DFT results

We ran HSE06 hybrid DFT on a gallium–phosphorus divacancy (VGa–VP) in gallium phosphide (charge +1, spin 1/2, about Cs symmetry, nucleus: P with 3 Ga at 2.31 to 2.34 Å, 3.6 Å from the atom with the most spin, mean of 2 alike) (remark: the isotropic part lacks core polarization) and found that its isotropic hfcc a(³¹P) is 130 MHz and its b(³¹P) (A∥ = a + 2b) is 18.3 MHz.
We ran PBEsol on HSE06 geometries on an In-site vacancy (VIn) in indium phosphide (charge -1, spin 1, about C2v symmetry, nucleus: P with 3 In at 2.52 to 2.53 Å, 3.99 Å from the atom with the most spin, mean of 2 alike) (remark: a lower, rearranged state exists; the ground state is unsure; the isotropic part lacks core polarization; in a test radical the isotropic part was over 25% off the all-electron value) and found that its isotropic hfcc a(³¹P) is 63.2 MHz and its b(³¹P) (A∥ = a + 2b) is 9.78 MHz.
We ran DD-PBE0 on HSE06 geometries on the P-P pair (PSi–PSi) in beta-silicon nitride (space group P6_3/m) (charge +1, spin 1/2, about C1 symmetry, nucleus: P with 4 N at 1.58 to 1.67 Å, part of the defect, 3.11 Å from the atom with the most spin) (remark: this charge is never the stable one; the isotropic part lacks core polarization) and found that its isotropic hfcc a(³¹P) is 115 MHz and its b(³¹P) (A∥ = a + 2b) is 16.1 MHz.